First-principles data

formula & symmetry & method & volume [Å³ per atom] \\
\hline
BaAlGaB2O7 & R3 & DFT-PBEsol & 15.2 \\
Cu3VS2Te2 & No. 35 & PET-OMat-S (machine-learned potential) & 22.7 \\